When the reaction Al(C2H5)(dmap)* → Al(dmap)* + C2H5* on Al-terminated Ni2Al3(10-11) (dmap: 1-dimethylamino-2-propoxide) is calculated with harmonic transition-state theory on optB88-vdW//rev-vdW-DF2 (remark: the same calculation in rev-vdW-DF2 missed its lab check on barriers), the log₁₀ of the forward rate constant k_f (s⁻¹) at 200 °C is 4.1, the log₁₀ of the forward rate constant k_f (s⁻¹) at 300 °C is 5.6, the log₁₀ of the forward rate constant k_f (s⁻¹) at 400 °C is 6.6 and the log10(k_rev/s⁻¹) at 300 °C, per site at unit coverages is 4.6.